{"compound": "vapor-phase conversion of AlCl3 to Al(CH3C(O)O)Cl2 by protonolysis with CH3C(O)OH (byproduct HCl)", "method": "transition-state theory with Eckart tunneling on ωB97M-V//ωB97X-D3(BJ)", "remark": "this method missed its lab check on rates; overstated, as the saddle lies below the reactants", "log10 of the rate constant in cm³ molecule⁻¹ s⁻¹ (100 °C, high-pressure limit)": -9.7, "log10 of the rate constant in cm³ molecule⁻¹ s⁻¹ (200 °C, high-pressure limit)": -10.4, "log10 of the rate constant in cm³ molecule⁻¹ s⁻¹ (300 °C, high-pressure limit)": -11.0, "log10 of the rate constant in cm³ molecule⁻¹ s⁻¹ (400 °C, high-pressure limit)": -11.4}
{"compound": "gas-phase ligand exchange Rh(hfac)(CO)2 + SiH2Cl2 → RhH(CO)2 + SiHCl2OC(CF3)(CHC(CF3)(O))", "system": "hfac: hexafluoroacetylacetonate", "method": "transition-state theory with Eckart tunneling on r²SCAN-D4//ωB97X-D3(BJ)", "remark": "not checked against measurements", "log10 of the rate constant in cm³ molecule⁻¹ s⁻¹ (100 °C, high-pressure limit)": -27.5, "log10 of the rate constant in cm³ molecule⁻¹ s⁻¹ (200 °C, high-pressure limit)": -25.0, "log10 of the rate constant in cm³ molecule⁻¹ s⁻¹ (300 °C, high-pressure limit)": -23.4, "log10 of the rate constant in cm³ molecule⁻¹ s⁻¹ (400 °C, high-pressure limit)": -22.3}